First-principles data

formula, space group, case, functional, average volume per atom [A^3/atom]
ordered CsCl0.6Br0.4, "Cmmm, No. 65", +2% [010] uniaxial strain, MACE-MPA-0 (machine-learned potential), 39.4